Y3ScGe8 in C222, no. 21 by HISS (remark: doubtful: it includes the strain energy of another functional's geometry) → energy of mixing from YGe2 and ScGe2 in the I41/amd structure 13.66 meV/atom